Calculated properties

crystal, case, functional, Eel(S = 5/2) − Eel(S = 3/2) [eV]
gaseous CoO(OH)2, name: dihydroxooxocobalt, r²SCAN-D4//ωB97X-D3(BJ), 0.76